Simulation summary

When C2H8Cl5Hg2N [P2_1/c, #14] is calculated with r2SCAN+rVV10, the mean net atomic charge of N from Bader analysis is -1.11 e, the mean net atomic charge of H from Bader analysis is 0.18 e, the mean net atomic charge of Hg from Bader analysis is 0.92 e, the mean net atomic charge of C from Bader analysis is 0.25 e and the mean net atomic charge of Cl from Bader analysis is -0.53 e. We ran r2SCAN on barium hexafluorostannate (BaSnF6) [R-3, #148] and found that its mean net atomic charge of Ba from Bader analysis is 1.79 e, its mean net atomic charge of Sn from Bader analysis is 2.83 e and its mean net atomic charge of F from Bader analysis is -0.77 e. We ran r2SCAN+rVV10 on Tl8SnO6 [R-3, #148] and found that its mean net atomic charge of Tl from Bader analysis is 0.61 e, its mean net atomic charge of Sn from Bader analysis is 2.47 e and its mean net atomic charge of O from Bader analysis is -1.22 e. When C10H14Cu2I2N4Se2 [P2_1/c, #14] is calculated with r2SCAN+rVV10, the mean net atomic charge of Cu from Bader analysis is 0.39 e, the mean net atomic charge of C from Bader analysis is 0.46 e, the mean net atomic charge of N from Bader analysis is -1.33 e, the mean net atomic charge of H from Bader analysis is 0.09 e, the mean net atomic charge of Se from Bader analysis is -0.14 e and the mean net atomic charge of I from Bader analysis is -0.54 e. When Tl3SmHo2S6 [C2/m, #12] is calculated with r2SCAN+rVV10, the mean net atomic charge of Tl from Bader analysis is 0.61 e, the mean net atomic charge of Sm from Bader analysis is 1.93 e, the mean net atomic charge of Ho from Bader analysis is 1.95 e and the mean net atomic charge of S from Bader analysis is -1.28 e. We ran r2SCAN on Cs2YbF5 [C2/m, #12] and found that its mean net atomic charge of Cs from Bader analysis is 0.92 e, its mean net atomic charge of Yb from Bader analysis is 2.30 e and its mean net atomic charge of F from Bader analysis is -0.83 e. We ran r2SCAN on Ca4UN4 [C2/m, #12] and found that its mean net atomic charge of Ca from Bader analysis is 1.37 e, its mean net atomic charge of U from Bader analysis is 2.31 e and its mean net atomic charge of N from Bader analysis is -1.82 e. When AgHfSi2O7 [C2, #5] is calculated with r2SCAN, the mean net atomic charge of Ag from Bader analysis is 1.09 e, the mean net atomic charge of Hf from Bader analysis is 2.80 e, the mean net atomic charge of Si from Bader analysis is 3.33 e and the mean net atomic charge of O from Bader analysis is -1.51 e. We ran r2SCAN on Al(SO4)(OH) [C2/c, #15] and found that its mean net atomic charge of Al from Bader analysis is 2.63 e, its mean net atomic charge of H from Bader analysis is 0.62 e, its mean net atomic charge of S from Bader analysis is 4.17 e and its mean net atomic charge of O from Bader analysis is -1.48 e. We ran r2SCAN on ZrNi3Si2 [P6/mmm, #191] and found that its mean net atomic charge of Zr from Bader analysis is 1.67 e, its mean net atomic charge of Ni from Bader analysis is -0.59 e and its mean net atomic charge of Si from Bader analysis is 0.05 e. We ran r2SCAN+rVV10 on CsI4 [P2_1/c, #14] and found that its mean net atomic charge of Cs from Bader analysis is 0.83 e and its mean net atomic charge of I from Bader analysis is -0.21 e. We ran r2SCAN on Ti3NbMn8 [P3m1, #156] and found that its mean net atomic charge of Ti from Bader analysis is 1.21 e, its mean net atomic charge of Nb from Bader analysis is 0.51 e and its mean net atomic charge of Mn from Bader analysis is -0.52 e.